[HSE] La2Pd2In (P4/mbm, no. 127), after r2SCAN structural relaxation: resistivity–mean free path product for transport along a, constant-λ approximation = 19.8 ×10⁻¹⁶ Ω m², ρ₀λ product along c (constant mean free path approximation) = 18.8 ×10⁻¹⁶ Ω m², ρλ product (constant mean free path, from the direction-averaged conductivity) = 19.5 ×10⁻¹⁶ Ω m²
[r²SCAN] yttrium and tantalum co-doped tetragonal-phase Hf0.5Zr0.5O2 (P42/nmc), at 6.25% and 6.25% of cation sites, respectively, stress-free, Hf14Zr14Y2Ta2O64 SQS supercell, one configuration (remark: not checked against measurements): mean optical dielectric constant = 4.88
[r2SCAN with semicore states] amorphous InGaZnO4 with a low mass density of 5.53 g cm⁻³, O atom (bonded to 3 In and 1 Ga at 1.92 to 2.27 Å), no defects, quench #3 (remark: such values missed their lab check; a learned potential made the glass): ¹⁷O QCC (C_Q) = 1.41 MHz
[PBE0-D3(BJ)] gas-phase reaction W(NEtMe)6 → WH(NEtMe)5 + MeN=CHMe (remark: not checked against measurements): enthalpy of activation at 298 K (one step) = 241.4 kJ mol⁻¹, ΔS‡ (298 K, 1 bar), one step = -11 J/(mol K)
[RPBE//rev-vdW-DF2] cleavage of iodine from surface-bound SiI3CH3, with SiI2CH3 and I both staying adsorbed, on tetragonal WSi2(112) terminated by silicon: transition-state energy referenced to the vapor-phase reactant = 0.62 eV
[r2SCAN ΔSCF on r2SCAN+rVV10 geometries] dried a-SiO2 with strained, exposed Si atoms and 1.4 free OH groups per nm², Zr atom (bonded to 4 Cl, and to O of the surface) of intact adsorbed ZrCl4, coverage 0.69 × 10¹⁴ cm⁻² (remark: its lab check passed, but had no case like this; one small patch, and a learned potential made the glass; the surface is metastable, as it has a lower form; its calibration, in a metal, may not carry over; at best metastable, as a reacted form is lower; less sure for a transition metal in a compound): BE(Zr 3d5/2) relative to E_vac of the surface prior to adsorption (single-line experimental calibration) = 188.30 eV
[PW6B95-D3(BJ)//ωB97X-D3(BJ)] the gas-phase ligand exchange NbBr5 + Al(C2H5)3 → Nb(C2H5)Br4 + Al(C2H5)2Br (remark: not checked against measurements): ΔH of reaction at 298 K = -64.9 kJ mol⁻¹
[transition-state theory on optB88-vdW//r2SCAN+rVV10] a-HfO2 with an OH site density of 6.7 sites/nm², tricarbonyl(trimethylenemethane)ruthenium adsorbed on a full inhibitor layer of acetylacetone (enol) (bound by Hacac + OH* → C5H7O2* + H2O; 3.3 per nm²), surface cell area 1.19 nm², p = 10 Pa (remark: not checked against measurements; one patch of a glass that a learned potential made; with estimated vibrations): base-10 logarithm of the equilibrium fractional coverage of the intact adsorbate at 250 °C, without reactions = -7.5